Computed values

splitting in aqueous solution, by the F⁻ anion with the NH₄⁺ cation, of the Si–N bond in the SiH(OH)₂-NHSiH₃ cluster used to model silicon nitride, associative reaction path, 1 M etchant as a preformed complex, 3 added explicit waters; DLPNO-CCSD(T)/CBS//B3LYP-D4 plus ωB97M-V/SMD solvation (remark: this method missed its lab check); product-complex free energy at 25 °C, referenced to the free reactants: -8.0 kJ/mol
breaking of the Si-O bond in a cluster model of SiO₂, Si(OH)₂F-OSi(OH)₃, on reaction with H₃PO₄ in the aqueous phase, no extra explicit H2O, [etchant] = 1 M, associative mechanism; LC-ωPBE-D3(BJ)/SMD//B3LYP-D4 (remark: this method missed its lab check); product-complex free energy at 25 °C, referenced to the free reactants: 17.1 kJ/mol
Si–O scission in Si(OH)₃-OH by H₃PO₄(aq), 2 additional explicit water molecules, 1 M etchant, associative mechanism; r²SCAN-D4/SMD//B3LYP-D4 (remark: this method missed its lab check); product-complex free energy at 25 °C, referenced to the free reactants: 1.7 kJ/mol
Hf-O bond of Hf(OH)₃-OTi(OH)₃ (model cluster of doped or mixed HfO₂) cleaved in water by H₃PO₄, 3 extra explicit H2O, [etchant] = 1 M, incoming ligand coordinates to the metal first; LC-ωPBE-D3(BJ)/SMD//B3LYP-D4 (remark: this method missed its lab check; includes the metal's uptake of water; the metal may hold too few waters; forms with a further bridge, which can be much lower, were left out); product-complex free energy at 25 °C, referenced to the free reactants: -83.9 kJ/mol